Calculated properties

Within r²SCAN+rVV10, C7H6AgN5 (P21/c) is found to have a hole effective mass at 8° from the normal to the bc plane of 5.6 m0, a hole effective mass along the b axis of 20 m0 and a m<sub>h</sub> at 8° to [001] of 36 m0.
Within r2SCAN meta-GGA, SrAcNpN4 (I4mm) is found to have a hole effective mass in the ab plane of 1.4 m0 and a hole mass parallel to the c-axis of 3.0 m0.
trigonal NaAgIrF<sub>6</sub> (P-31c, no. 163) was studied in r2SCAN meta-GGA, where its hole effective mass in the ab plane equals 2.6 m0 and its hole mass parallel to the c-axis equals 2.7 m0.
Rb2TlYCl6 (P21/c) was studied in r²SCAN+rVV10, where its effective mass of holes in a direction inclined at 14° to [10−1] equals 2.0 m0, its effective mass of holes in a direction inclined at 20° to [101] equals 2.3 m0 and its hole effective mass along the b axis equals 2.4 m0.
Within r²SCAN+rVV10, Tl2HgSiTe4 (I-42m) is found to have a hole effective mass in the ab plane of 0.40 m0 and a hole mass parallel to the c-axis of 2.5 m0.
Within r²SCAN+U, monoclinic BiVO<sub>3</sub>F (P2<sub>1</sub>/c, no. 14) is found to have a hole mass parallel to the c-axis of 7.4 m0 and a hole effective mass along the b axis of 29 m0.
Within r²SCAN+rVV10, NaTl3Ce2S6 (C2/m) is found to have a m<sub>h</sub>* (7° from c*) of 0.49 m0, a hole effective mass along the b axis of 1.4 m0 and a m<sub>h</sub> at 7° to [100] of 1.5 m0.
Within r2SCAN meta-GGA, orthorhombic VRhAs (Pnma, no. 62) is found to have a hole mass along the a-axis of 0.60 m0, a hole effective mass along the b axis of 1.1 m0 and a hole mass parallel to the c-axis of 1.1 m0.
Within r²SCAN+rVV10, C20H14F2O3 (P-1) is found to have a m<sub>h</sub> at 16° to [100] of 14 m0, an effective mass of holes in a direction inclined at 20° to [1−11] of 24 m0 and an effective mass of holes in a direction inclined at 7° to [111] of 33 m0.
triclinic Ca<sub>3</sub>AlTi<sub>2</sub>Si<sub>3</sub>O<sub>14</sub>F (P-1, no. 2) was studied in r2SCAN meta-GGA, where its effective mass of holes in a direction inclined at 6° to [110] equals 5.5 m0, its effective mass of holes in a direction inclined at 15° to [1−10] equals 7.3 m0 and its m<sub>h</sub>* (13° from c*) equals 17 m0.
hexagonal Na<sub>2</sub>MgSn (P6<sub>3</sub>/mmc, no. 194) was studied in r2SCAN meta-GGA, where its hole effective mass in the ab plane equals 0.35 m0 and its hole mass parallel to the c-axis equals 14 m0.
Within r²SCAN+U+rVV10, monoclinic CuMn<sub>3</sub>Cl<sub>8</sub> (C2/m, no. 12) is found to have a m<sub>h</sub> at 16° to [100] of 1.9 m0, a hole effective mass along the b axis of 2.4 m0 and a m<sub>h</sub>* (16° from c*) of 6.0 m0.